## bare Cu2O(111), ordered monolayer of the phosphonic acid C10H6F17O3P (R-PO(OH)2 → RPO3H* + H*, R = 1H,1H,2H,2H-perfluorodecyl, H* on a surface anion), 3.23 molecules per nm², 1 per cell
r2SCAN+rVV10 on rev-vdW-DF2 geometries results
remark: this kind of calculation missed its lab check; such changes were mostly too negative; a non-stoichiometric surface may be more stable; includes a rearrangement of the surface
change in work function after coating, taken as the vacuum-level step with band bending neglected: 0.27 eV

## adsorbate-free Co(0001) surface, ordered monolayer of the amine C12H27N (R-NH2 → RNH2*, R = dodecyl), 4.76 molecules per square nanometre, with 1 in the computational cell
rev-vdW-DF2 results
remark: this kind of calculation missed its lab check; such changes were mostly too negative
work function difference (coated minus uncoated): -2.96 eV

## clean monoclinic HfO2(-111), ordered monolayer of the carboxylic acid C3H6O2 (R-COOH → RCOO* + H*, R = ethyl, H* on a surface anion), 4.58 molecules per square nanometre, with 2 in the computational cell
BEEF-vdW on rev-vdW-DF2 geometries results
remark: this kind of calculation missed its lab check; such changes were mostly too negative
change in work function after coating, taken as the vacuum-level step with band bending neglected: -1.41 eV

## adsorbate-free Cu(111) surface, ordered monolayer of the phosphonic acid C18H39O3P (R-PO(OH)2 → RPO3H* + ½ H2, R = octadecyl), 4.55 molecules per square nanometre, with 1 in the computational cell
r2SCAN+rVV10 on rev-vdW-DF2 geometries results
remark: this kind of calculation missed its lab check; such changes were mostly too negative
work function difference (coated minus uncoated): -1.05 eV

## adsorbate-free Pt(111) surface, ordered monolayer of the thiol C11H24S (R-SH → RS* + ½ H2, R = undecyl), 5 molecules per square nanometre, with 1 in the computational cell
optB88-vdW on rev-vdW-DF2 geometries results
remark: this kind of calculation missed its lab check; such changes were mostly too negative; noisy by about 0.05 eV
work function difference (coated minus uncoated): -2.35 eV

## 4H-SiC(0001), with one OH on each top Si atom, ordered monolayer of the aminosilane C22H49NSi (O-H* + R-SiMe2(NMe2) → O-SiMe2R* + HNMe2, R = octadecyl), 3.05 molecules per square nanometre, with 1 in the computational cell
r2SCAN+rVV10 on rev-vdW-DF2 geometries results
remark: this kind of calculation missed its lab check; on the hexagonally stacked one of this polytype's two terraces; such changes were mostly too negative
change in work function after coating, taken as the vacuum-level step with band bending neglected: -0.42 eV

## adsorbate-free Ag(111) surface, ordered monolayer of the phosphonic acid C10H6F17O3P (R-PO(OH)2 → RPO3H* + ½ H2, R = 1H,1H,2H,2H-perfluorodecyl), 3.47 molecules per square nanometre, with 1 in the computational cell
rev-vdW-DF2 results
remark: this kind of calculation missed its lab check; such changes were mostly too negative
work function difference (coated minus uncoated): 1.18 eV

## adsorbate-free TiN(100), ordered monolayer of the alkyne C10H18 (R-C≡CH → RCC* + ½ H2, R = octyl), 4.48 molecules per square nanometre, with 2 in the computational cell
optB88-vdW on rev-vdW-DF2 geometries results
remark: this kind of calculation missed its lab check; such changes were mostly too negative; noisy by about 0.05 eV
work function difference (coated minus uncoated): 0.73 eV

## adsorbate-free Rh(111) surface, ordered monolayer of the thiol C8H18S (R-SH → RS* + ½ H2, R = octyl), 4.02 molecules per square nanometre, with 1 in the computational cell
r2SCAN+rVV10 on rev-vdW-DF2 geometries results
remark: this kind of calculation missed its lab check; such changes were mostly too negative
work function difference (coated minus uncoated): -1.57 eV

## bare monoclinic WO3(001), ordered monolayer of the sulfonic acid C4H10O3S (R-SO3H → RSO3* + H*, R = butyl, H* on a surface anion), 1.84 molecules per nm², 1 per cell
r2SCAN+rVV10 on rev-vdW-DF2 geometries results
remark: this kind of calculation missed its lab check; such changes were mostly too negative; protons moved, so the layer isn't quite the equation's product
change in work function after coating, taken as the vacuum-level step with band bending neglected: -0.87 eV

## α-Al2O3(0001) (hydroxylated, 15.3 μ-OH/nm²), ordered monolayer of the silanetriol C4H12O3Si (O-H* + R-Si(OH)3 → O-Si(OH)2R* + H2O, R = butyl), 3.41 molecules per square nanometre, with 2 in the computational cell
BEEF-vdW on rev-vdW-DF2 geometries results
remark: this kind of calculation missed its lab check; such changes were mostly too negative; the silanes aren't cross-linked
change in work function after coating, taken as the vacuum-level step with band bending neglected: 1.63 eV

## bare Ta(110), ordered monolayer of the phosphonic acid C12H27O3P (R-PO(OH)2 → RPO3* + H2, R = dodecyl), 5.21 molecules per nm², 2 per cell
BEEF-vdW on rev-vdW-DF2 geometries results
remark: this kind of calculation missed its lab check; such changes were mostly too negative
work function difference (coated minus uncoated): -2.85 eV

## TiO2 (anatase, (101) surface, no adsorbates), ordered monolayer of the phosphonic acid C11H25O4P (R-PO(OH)2 → RPO3H* + H*, R = 11-hydroxyundecyl, H* on a surface anion), 5.17 molecules per square nanometre, with 2 in the computational cell
BEEF-vdW on rev-vdW-DF2 geometries results
remark: this kind of calculation missed its lab check; such changes were mostly too negative; protons moved, so the layer isn't quite the equation's product
change in work function after coating, taken as the vacuum-level step with band bending neglected: -0.75 eV

## 2×1 reconstruction of Si(100) with one H at each end of every dimer, ordered monolayer of the alkene C8H7F9 (Si-H* + R-CH=CH2 → Si-CH2CH2R*, R = 1H,1H,2H,2H-perfluorohexyl), 2.26 molecules per square nanometre, with 2 in the computational cell
BEEF-vdW on rev-vdW-DF2 geometries results
remark: this kind of calculation missed its lab check; such changes were mostly too negative
change in work function after coating, taken as the vacuum-level step with band bending neglected: 0.44 eV

## α-cristobalite SiO2(101) with 4.9 single silanols per nm², ordered monolayer of the silanetriol C8H20O3Si (O-H* + R-Si(OH)3 → O-Si(OH)2R* + H2O, R = octyl), 2.45 molecules per nm², 1 per cell
BEEF-vdW on rev-vdW-DF2 geometries results
remark: this kind of calculation missed its lab check; such changes were mostly too negative; the silanes aren't cross-linked
change in work function after coating, taken as the vacuum-level step with band bending neglected: -0.04 eV

## adsorbate-free Ru(0001) surface, ordered monolayer of the phosphonic acid C12H11O3P (R-PO(OH)2 → RPO3H* + ½ H2, R = biphenyl-4-yl), 3.97 molecules per square nanometre, with 2 in the computational cell
rev-vdW-DF2 results
remark: this kind of calculation missed its lab check; such changes were mostly too negative
work function difference (coated minus uncoated): -2.69 eV

## adsorbate-free W(110) surface, ordered monolayer of the phosphonic acid C10H6F17O3P (R-PO(OH)2 → RPO3H* + ½ H2, R = 1H,1H,2H,2H-perfluorodecyl), 2.36 molecules per square nanometre, with 1 in the computational cell
optB88-vdW on rev-vdW-DF2 geometries results
remark: this kind of calculation missed its lab check; such changes were mostly too negative; noisy by about 0.05 eV
work function difference (coated minus uncoated): -1.87 eV

## adsorbate-free Mo(110) surface, ordered monolayer of the carboxylic acid C13H26O2 (R-COOH → RCOO* + ½ H2, R = dodecyl), 4.09 molecules per square nanometre, with 2 in the computational cell
BEEF-vdW on rev-vdW-DF2 geometries results
remark: this kind of calculation missed its lab check; such changes were mostly too negative; a carboxylate has bent over, and binds through its carbon too
work function difference (coated minus uncoated): -0.65 eV

## adsorbate-free Au(111) surface, ordered monolayer of the thiol C11H24S (R-SH → RS* + ½ H2, R = undecyl), 3.92 molecules per square nanometre, with 2 in the computational cell
rev-vdW-DF2 results
remark: this kind of calculation missed its lab check; without the metal adatoms that real thiolates bind; such changes were mostly too negative; without the herringbone reconstruction
work function difference (coated minus uncoated): -1.42 eV